{"formula": "Ca1 Cu2 Si1", "sg": "P6_3/mmc", "xc": "HSE06", "DOS within ~0.2 eV of E_F [states/eV per atom]": 0.272}
{"formula": "MnFe4PtNi4", "sg": "P4mm", "case": "(110) surface, 3.6 Å film", "xc": "PBEsol", "calculated band gap E_g [eV]": 0.00}
{"formula": "Al2 S1 Se2", "sg": "Imm2", "case": "neutral Se vacancy defect, relative to the pure elements, supercell of 45 atoms", "xc": "PBEsol", "energy of formation [eV]": 3.42}
{"formula": "N4 Sc4 Zr1", "sg": "I4/m", "xc": "PBEsol", "lowest ω_opt(Γ) (< 0 if imaginary) [cm⁻¹]": 196.2}